Simulation summary

Within HSE, a Mo substitutional on Hf in monoclinic hafnium(IV) oxide (P21/c) (charge -1, spin 3/2, about C1 symmetry, nucleus: Mo with 6 O at 2.02 to 2.24 Å, part of the defect and with the most spin) (remark: transition-metal guests' couplings missed their lab check; the orbital term is left out, and may be large) is found to have an isotropic ⁹⁵Mo hyperfine coupling a of 94.4 MHz and an axial ⁹⁵Mo hyperfine coupling b (A∥ = a + 2b) of -2.12 MHz.